[PW91] PbHg₃Zn₂S₆ (No. 156) (remark: doubtful: the gap is so narrow that the bands may be inverted): electron effective mass = 0.08 m_e
[rVV10] AlB3P4 (Amm2): electron effective mass = 0.31 m_e
[DFT (PBE)] CsReS₄ (No. 141): electron effective mass = 0.97 m_e
[PBEsol+D3(BJ)] CdIn₂Se₂Te₂ (No. 5), uniaxial [100] strain of +3%: electron effective mass = 0.08 m_e
[DFT-LDA] CdSc2S4 (Fd-3m): electron effective mass = 0.21 m_e
[DFT (PBEsol)] wurtzite MgO, at 1.5 GPa: electron effective mass = 0.35 m_e
[DFT (PBEsol)] ScInO3 (R3c), at 3 GPa: electron effective mass = 0.39 m_e
[DFT (PBE)] ScY₂AlO₆ (No. 8): electron effective mass = 0.62 m_e
[rev-vdW-DF2] alpha-BeCl₂, uniaxial [001] strain of +4.5%: electron effective mass = 0.43 m_e
[RPBE] Ge₄S₂SeTe (No. 8): electron effective mass = 0.24 m_e
[DFT (PBE)] ordered Mg₀.₅Zn₀.₅Se (No. 156): electron effective mass = 0.13 m_e
[r2SCAN meta-GGA] Pd₃Nb₂S₈ (No. 55) (remark: doubtful): electron effective mass = 0.77 m_e
[optB88-vdW] ordered Ge₀.₅Si₀.₅N (No. 156): electron effective mass = 0.53 m_e
[rSCAN] rutile HfO2 (P42/mnm): electron effective mass = 0.77 m_e
[PBE+D3(BJ)] W2Mo2SSe7 (Cm), -0.75% biaxial strain in the (100) plane (remark: doubtful): electron effective mass = 0.47 m_e
[vdW-DF2] ordered Al₀.₅In₀.₅N (No. 8): electron effective mass = 0.19 m_e
[DFT-LDA] Na₂O (No. 62): electron effective mass = 0.28 m_e
[DFT (PBEsol)] ordered Hf₀.₅Zr₀.₅O₂ (No. 59): electron effective mass = 0.89 m_e
[r²SCAN+rVV10] BaSnPCl (No. 160) (remark: doubtful): electron effective mass = 0.29 m_e
[LAK] high-temperature clinoenstatite (MgSiO3) (C2/c), +1.5% biaxial strain in the (001) plane: electron effective mass = 0.43 m_e
[DFT (PBEsol)] LuBiAl₂O₆ (No. 123): electron effective mass = 0.32 m_e
[DFT (PBEsol)] Zn₂SnSiO₆ (No. 146), (0001) biaxial strain, ε = +0.8%: electron effective mass = 0.25 m_e
[DFT (PBEsol)] InGaZnO₄ (No. 160), (0001) biaxial strain, ε = +2%: electron effective mass = 0.18 m_e [measured: unstrained InGaZnO4 (amorphous): electron mass 0.34 m_e]
[DFT (PBEsol)] GeSb₂STe₃, free-standing 2D crystal, in-plane uniaxial ε = +3%, ⊥ shortest lattice translation, other dimensions kept constant: electron effective mass = 0.14 m_e
[DFT (PBE)] Bi2S3, sheet, +3% uniaxial strain along a shortest lattice vector: electron effective mass = 0.15 m_e
[rev-vdW-DF2] SrSnBr₂I₂ (No. 160): electron effective mass = 0.40 m_e
[vdW-DF-cx] ordered Hf₀.₂₅Zr₀.₇₅O₂ (No. 38), under biaxial strain of -3% in the (001) plane, other dimensions fixed: electron effective mass = 0.88 m_e
[DFT (PBEsol)] CdZnSSe (No. 156), (0001) biaxial strain, ε = +0.75%: electron effective mass = 0.10 m_e
[SCAN] YTaO4 (Cmmm) (remark: doubtful): electron effective mass = 0.88 m_e
[DFT (PBE)] GaNO₄ (No. 82): electron effective mass = 0.57 m_e
[GLLB-SC] defect chalcopyrite ZnGa₂Se₄: electron effective mass = 0.16 m_e
[r²SCAN+D3(BJ)] HfSnS2Se2 (P3m1): electron effective mass = 0.43 m_e